Al2PN (P4/mmm)
functional: DFT-r2SCAN
remark: doubtful: the cell and its end members may not have kept one structure
energy of mixing from AlN and AlP in the Fm-3m structure: 647.6 meV/atom